DFT results

We ran r2SCAN+rVV10 with HSE06 band edges on F_S in beta-GaS [P63/mmc] and found that its (+1/0) donor level above the valence band is 1.21 eV, its (+1/0) donor level below the conduction band is 1.12 eV, its (0/-1) acceptor level above the valence band is 1.36 eV and its (0/-1) acceptor level below the conduction band is 0.97 eV. When Si_Nb in B-Nb2O5 [C2/c] is calculated with hybrid DFT (HSE06), the (+3/-1) transition level above the valence band is 1.69 eV and the (+3/-1) transition level below the conduction band is 2.41 eV. When a CaFeMnP2(001) slab [I-4m2] (a half-occupied layer of Ca termination above P) is calculated with DFT (r2SCAN), the outward shift δz of outer Ca atoms with respect to mid-slab is -0.38 Å. When a BaSb2(001) slab [P21/m] (Sb termination above Ba) is calculated with r2SCAN+rVV10, the γ_surf is 0.75 J m⁻².